Calculated properties

With r2SCAN+D3(BJ)-ATM, we obtain for ZrWS4 (Cm) a D(E) averaged from about 0.2 eV below to about 0.2 eV above EF of 0.441 states/eV per atom.
With r2SCAN, we obtain for fluorite-type CoSi2 (Fm-3m) (+6.75% shear strain between [110] and [001]) an average nearest-neighbor distance of 2.273 Å, a d_min(Si–first shell) of 2.273 Å and a first-shell Si bond distance (max.) of 2.330 Å.
With r2SCAN+rVV10, we obtain for monoclinic InSiTe₃ (C2/m, no. 12) a calculated band gap of 0.8 eV.
Calculations on orthorhombic Ba₂SeS₂ (Cmc2₁, no. 36) with SevenNet-l3i5 (machine-learned potential) yield a GH of 11.69 GPa, a polycrystalline Young's modulus (Hill) of 31.35 GPa, a Γ-point frequency of the computational cell's topmost phonon branch of 307.6 cm^-1, a mixing enthalpy with respect to Cmc21 Ba₂Se₃ and Cmc21 Ba₂S₃ of 4.794 meV/atom, an isotropic Poisson ratio (VRH) of 0.340 and a polycrystalline longitudinal sound velocity of 3.295 km s⁻¹.